DFT results

## Hf3Ru3BiP2 (P-6)
PBE results
enthalpy of formation: -0.7 eV atom⁻¹

## YNbO4 (P21), (100) surface, 5.1 Å film
PBEsol results
electron affinity (EA): 4.0 eV